Calculated properties

r2SCAN+U run on VO2 in P4/ncc, at 600 K finished: cubic forces at classical thermal displacements percent of harmonic = 23, four phonon percent of heat carrying phonons scattering = 11
r2SCAN run on ScSnF7 in P21/c, #14, at 300 K finished: cubic forces at classical thermal displacements percent of harmonic = 17, four phonon percent of heat carrying phonons scattering = 12, tunnelling percent of conductivity = 37
r2SCAN run on NiCr2Se4 in C2/m, at 600 K finished: cubic forces at classical thermal displacements percent of harmonic = 25, four phonon percent of heat carrying phonons scattering = 13, tunnelling percent of conductivity = 10
r2SCAN run on LaCdSbO in P4/nmm, at 300 K finished: cubic forces at classical thermal displacements percent of harmonic = 19, four phonon percent of heat carrying phonons scattering = 9, tunnelling percent of conductivity = 5
r2SCAN run on Sr2SnN2 in Cmce, #64, at 300 K finished: cubic forces at classical thermal displacements percent of harmonic = 19, four phonon percent of heat carrying phonons scattering = 8, tunnelling percent of conductivity = 6
r2SCAN run on Mg2Cr3TiS8 in R-3m, #166, at 600 K finished: cubic forces at classical thermal displacements percent of harmonic = 25, four phonon percent of heat carrying phonons scattering = 8, tunnelling percent of conductivity = 6
r2SCAN+rVV10 run on Na2CdTeS in P3m1, #156, at 300 K finished: cubic forces at classical thermal displacements percent of harmonic = 28, four phonon percent of heat carrying phonons scattering = 12, tunnelling percent of conductivity = 11
r2SCAN run on CaB2S4 in Cccm, #66, at 300 K finished: cubic forces at classical thermal displacements percent of harmonic = 15, four phonon percent of heat carrying phonons scattering = 7, tunnelling percent of conductivity = 3